Simulation summary

- clean Mo(110) compared with amorphous Ta2O5 with an OH density of 4.7 nm⁻², initial uptake of MoCl5 after the inhibitor aniline (100 Pa; a layer with a one-molecule gap in each cell wherever it stays), gas-phase precursor at a pressure of 10 Pa: transition-state theory on r2SCAN+rVV10 (no better than guessing on published processes) (remark: this method missed its lab check on sticking probabilities; first steps on ideal surfaces, not a film's selectivity; one patch of a glass that a learned potential made; the slab has a lower form; this approach missed its lab check on selectivity; uptake on Mo(110) may be too high; uptake on Ta2O5 may be too low) log10 of the ratio of the uptake rate on Mo(110) to that on Ta2O5 at 550 °C 2.4